Simulation summary

- cubic RhTa3 in Pm-3n: LAK average DOS within approximately ±0.2 eV of the Fermi level 0.392 states/eV per atom